Computed values

LDA (VWN) gives HfZr2Pt3Al3 (Amm2) (remark: doubtful: it includes the strain energy of another functional's geometry) a ΔE_mix vs. P-62m HfPtAl and P-62m ZrPtAl of -0.629 meV per atom. PBEsol+SOC predicts that Hf2ZrPt3Al3 (Amm2) (remark: doubtful: the cell and its end members may not have kept one structure) has a ΔE_mix vs. P-62m HfPtAl and P-62m ZrPtAl of -0.694 meV per atom.